Simulation summary

crystal & symmetry & case & theory & result \\
\hline
RuCoNiSi$_6$ & P3m1, No. 156 & - & PET-OMat-S (machine-learned potential) & shear modulus (VRH average) 39.73 GPa; E$_{VRH}$ 109.6 GPa; C$_{11}$ 194.4 GPa; C$_{12}$ 116.5 GPa; C$_{13}$ 131.3 GPa; C$_{33}$ 220.5 GPa \\
SnC3 & Imm2 & - & vdW-DF & average volume per atom 12 Å3/atom \\
NiSnBi$_2$O$_8$ & C2/m, No. 12 & - & PBE & calculated E$_g$ 0.0 eV \\
ordered CdS$_{0.5}$Se$_{0.5}$ & P3m1, No. 156 & P3m1 order with 17% unlike pairs & Stillinger-Weber (force field) & energy difference ΔE with respect to the P3m1 arrangement having 33% dissimilar-atom pairs -0.002 meV atom⁻¹ \\